Calculated properties

Ni2Re5MnY4Si8 in I-42m, no. 121 was studied in SevenNet-l3i5 (machine-learned potential), where its formation energy equals -0.6 eV atom⁻¹. Within GAM, the (100) surface of CoSn2 in I4/mcm (9.4 Å film) is found to have a work function Φ of 4.1 eV. HgCdSeTe in R3m, no. 160 was studied in PBEsol, where its theoretical E_LUMO − E_HOMO equals 0.000 eV. Within SOGGA11, the Ba-Sr compound BaSr15 in P4/mmm, no. 123 is found to have a mean density of states in a window of roughly ±0.4 eV centred on EF of 1.341 states/eV per atom. Within r2SCAN, Ta(Zr) in Zr-Ti-Mn compound ZrTi4Mn in C2/m, no. 12 (25% Ta) is found to have a mean density of states in a window of roughly ±0.4 eV centred on EF of 0.899 states/eV per atom. 2H-elemental silver was studied in AM05, where its mean density of states in a window of roughly ±0.4 eV centred on EF equals 0.288 states/eV per atom. The (110) surface of Heusler NbCo2Al in Fm-3m (6.3 Å film) was studied in HSE12s, where its magnetization M equals 0.6 μB/atom. C4N2H12Br in P2_1/c, no. 14 was studied in GLLB-SC, where its theoretical band gap equals 8.6 eV. Ta(Ti) in hafnium titanium selenide (HfTiSe4) in P2/m, no. 10 (1 in 4) was studied in MACE-MPA-0 (machine-learned potential) (remark: doubtful: it includes the strain energy of another functional's geometry), where its substitution energy E_sub equals 0.9 eV. In substituting for Zn (5-fold site) in Sr2PdZn3Ga4 in C222 (1 in 9) was studied in r2SCAN, where its mean density of states in a window of roughly ±0.4 eV centred on EF equals 0.393 states/eV per atom. Ca(Sn) (q = 0) (13-fold site) in Ca-Au-Sn compound Ca2Au3Sn2 in C2/m, no. 12 (42-atom cell) was studied in r2SCAN, where its mean density of states in a window of roughly ±0.4 eV centred on EF equals 0.292 states/eV per atom. A (100)-oriented slab of vanadium carbide (V3C) (about 8 Å thick, with W for the outermost V) was studied in PBEsol, where its mean nearest-neighbor separation equals 2.022 angstrom, its separation of the outermost nuclei along the surface normal equals 6.998 angstrom and its nearest-neighbour separation between a substitutional atom and the host film equals 2.036 angstrom. Within HSEsol, the (001) surface of BeTlCl3 in C2/m (10.5 Å film) is found to have an ionisation energy of 7.8 eV. the Mn-Fe-Co compound MnFe2Co2 in Fmmm, no. 69 was studied in PBEsol, where its formation energy equals 0.1 eV atom⁻¹. Within LDA, a (100) slab of cerium copper silicide (CeCu2Si2) in I4/mmm, no. 139 (6.0 Å film) (remark: doubtful: it includes the strain energy of another functional's geometry) is found to have a γ_surf of 1.9 J m-2. the Ti-Cu-Ag compound Ti4CuAg5 in Amm2, no. 38 was studied in r2SCAN+D3(BJ)-ATM, where its magnetization M equals 0.4 μB/atom. A (11-20)-oriented slab of Ag-Al compound Ag5Al (about 9 Å thick ({110} on the underlying cubic axes)) was studied in PBEsol, where its lattice parameter a equals 5.004 angstrom, its lattice parameter b equals 13.68 angstrom, its mean nearest-neighbor separation equals 2.731 angstrom and its separation of the outermost nuclei along the surface normal equals 7.216 angstrom. A neutral Cu interstitial in MgZn2S3 in I-4m2 (30-atom cell, from the pure elements) was studied in r2SCAN, where its E_form equals 3.1 eV. cesium tantalum bromide (Cs2TaBr6) in P-3m1, no. 164 was studied in PBEsol, where its elastic constant C33 equals 18.64 GPa, its elastic constant C44 equals 2.98 GPa, its Poisson's ratio from the Hill-averaged bulk and shear moduli equals 0.288, its polycrystalline P-wave velocity equals 1.991 km s⁻¹, its vt (polycrystal) equals 1.086 km s⁻¹ and its ΘD (elastic) equals 112.0 K. Within PBEsol+SOC, a neutral U vacancy in UVC2 in Pnma (32-atom cell) (remark: doubtful: the average over energy may be far from the value at the Fermi level itself, and can even change the other way) is found to have a mean density of states in a window of roughly ±0.4 eV centred on EF of 1.012 states/eV per atom. Mg2Ca2SiGe in Imma, no. 74 was studied in HSE06, where its theoretical band gap equals 0.5 eV. Within MS1, Ti(Zr) (q = 0) (site 1 of 2) in zirconium titanium nitride (Zr4Ti3N7) in P-1, no. 2 (28-atom cell, from the pure elements) (remark: doubtful: it includes the strain energy of another functional's geometry) is found to have an E_form of 0.1 eV. Within HSE06, Ti(V) in L21 GaNi2V (1 in 8) (remark: doubtful: it includes the strain energy of another functional's geometry) is found to have a substitution energy E_sub of -1.0 eV. Within HSE06, the (100) surface of Tl2TiO3 in Pnma (18.9 Å film) (remark: doubtful: the cells may differ in a second way, such as a distortion that only some of them made, so their differences needn't come from the stated change) is found to have a theoretical smallest direct gap of 3.073 eV. Within PBEsol, a (010) slab of Ti-W-Ir compound Ti6WIr5 in Cmmm, no. 65 (6.4 Å film) is found to have a γ_surf of 2.3 J m-2. In(Cd) in cadmium aluminum tin oxide (CdAl2SnO6) in P-3m1, no. 164 (1 in 4) was studied in PBEsol, where its theoretical E_LUMO − E_HOMO equals 0.000 eV. BaIr2Sn2 in Fddd was studied in r2SCAN+D3(BJ), where its theoretical band gap equals 0.0 eV. Pt2La2SiGe3 in Amm2, no. 38 was studied in r2SCAN, where its mean bond length at the Si site for 3-fold coordination equals 2.463 angstrom. Within PET-OMat-S (machine-learned potential), Sn(Ir) in Nb-Ir compound NbIr in P4/mmm, no. 123 (1 in 16) is found to have a substitution energy E_sub of 0.9 eV. Vac(In) (q = 0) in Mn-Co-In compound MnCo4In in F-43m, no. 216 (24-atom cell) was studied in rMS-RPBEl (remark: doubtful), where its net μ_spin per cell equals 42.86 μB. A (10-11) slab of nickel gold tin antimonide (Ni2AuSn2Sb2) in R-3m, no. 166 (11.0 Å film) was studied in r2SCAN, where its mean nearest-neighbor separation equals 2.620 angstrom, its geometric slab thickness excluding atomic radii equals 9.810 angstrom and its minimum interatomic distance equals 2.530 angstrom. Within TPSSh, Be3Zn4Te7 in R3m is found to have a theoretical largest gap near EF of 2.494 eV and a theoretical E_LUMO − E_HOMO of 2.494 eV.